DFT results

Within r2SCAN-D4//ωB97X-D3(BJ), the gas-phase dissociative electron attachment e⁻ + MoBr(CO) → Mo(CO)⁻ + Br (remark: not checked against measurements; a ground state's spin is unsure) is found to have a 0 K thermochemical limit for the reaction of 3.46 eV.
An O atom (neighbours In at 2.11 Å (which has 4 O), In at 2.19 Å (6 O), In at 2.27 Å (6 O), In at 2.45 Å (5 O); 2.59 Å from the defect) at an O vacancy (charge +2; the missing O was bonded to 3 In; nearest metals In at 2.3 Å, In at 2.5 Å, In at 2.6 Å, In at 2.6 Å and Ga at 3.5 Å) in amorphous In-Ga oxide (In:Ga = 3:1) was studied in r2SCAN ΔSCF (remark: not checked against measurements; a learned potential made the glass; without the cell's charged background, about 0.2 eV higher per unit of positive charge), where its O 1s BE shift vs. mean O BE of the defect-free film equals 0.25 eV.
The vacancy-P pair (V_C–P_C) in 4H-silicon carbide (ground-state structure at each charge state q) was studied in HSE06 (remark: not checked against measurements), where its relaxation volume in charge state +2 with the Fermi level at the valence band maximum equals 9.8 Å^3, its relaxation volume in charge state +2 with the Fermi level at the conduction band minimum equals 10.6 Å^3, its biaxial strain coefficient of the formation energy ((001) plane, tensile strain positive) in charge state +2, Fermi energy at the valence-band maximum equals -277 meV/%, its rate of change of the formation energy with uniaxial-stress tensile strain along [100], q = +2, Fermi energy at the valence band edge, lowest value over orientations equals -174 meV/% and its maximum strain derivative of the defect formation energy over orientations, uniaxial tension along [100], charge state +2, Fermi level at the VBM equals -12 meV/%.
TiBr4/α-cristobalite SiO2(101), single-silanol density 4.9 nm⁻² (molecularly adsorbed at 0.61 per nm²) was studied in r2SCAN+rVV10, where its shortest Ti(adsorbate)-O(surface) bond length equals 2.24 Å, its shortest hydrogen bond donated by surface O-H groups, H···Br distance equals 2.52 Å and its largest Δr(Br–Ti) upon adsorption equals 0.077 Å.
Within HSE06, F on O's site in monoclinic HfO2 (space group P21/c) (charge 0, spin 1/2, on the O site with 3 Hf at a mean 2.08 Å, about C1 symmetry, nucleus: Hf with 7 O at 2.04 to 2.25 Å, 3.53 Å from the atom with the most spin) (remark: hardly checked against measurements for such a metal; the orbital term is left out, and may be large; the isotropic part lacks core polarization) is found to have a smallest-magnitude principal value of the ¹⁷⁷Hf hyperfine tensor of 10.7 MHz, a hafnium-177 hyperfine interaction tensor eigenvalue with the middle absolute value of 11.6 MHz and a largest-magnitude principal value of the ¹⁷⁷Hf hyperfine tensor of 11.9 MHz.
Within transition-state theory on optB88-vdW//r2SCAN+rVV10, the reaction [C5H9O2]* + HfCp(NMe2)3 → NMe2* + [C5H9O2]Hf(C5H5)(NMe2)2* (HfCp(NMe2)3 = (cyclopentadienyl)tris(dimethylamido)hafnium) at a full inhibitor layer of pivalic acid (bound by tBuCOOH → C5H9O2* + ½ H2; 3.8 per nm²) on clean Ru(0001) (in-plane cell area 1.57 nm², pressure of the gas 10 Pa) (remark: not checked against measurements; from a constrained structure, not a true saddle; its electronic state is in doubt; with estimated vibrations) is found to have a log k (base 10, k in s⁻¹) for the surface reaction from the adsorbed state at 250 °C of -33.8.
Within DD-PBE0 on HSE06 geometries, the vacancy-N pair (V_O–N_O) in ordered Hf0.5Zr0.5O2 (space group Pc) (polar orthorhombic phase, Hf and Zr in alternate (001) planes, charge 0, spin 1/2, on the O site with 1 Hf and 2 Zr at a mean 2.11 Å and the O site with 2 Hf and 2 Zr at a mean 2.19 Å, about C1 symmetry, nucleus: Hf with 5 O at 2.08 to 2.19 Å and 1 N at 2.13 Å, 3.93 Å from the atom with the most spin) (remark: the isotropic part lacks core polarization) is found to have a Hf-177 isotropic HFCC of 56.7 MHz and an axial part (A∥ − A_iso)/2 of the ¹⁷⁷Hf hyperfine tensor of 6.85 MHz.
Within scalar-relativistic ωB97M-V, the He + Ta system (two neutral atoms in free space) (lowest state found, impact parameter b = 0, vs. E_cm) (remark: not checked against measurements) is found to have a minimum interatomic separation R_min in a collision at 300 eV of 0.4697 Å, a minimum interatomic separation R_min in a collision at 1000 eV of 0.2963 Å and a minimum interatomic separation R_min in a collision at 3000 eV of 0.1823 Å.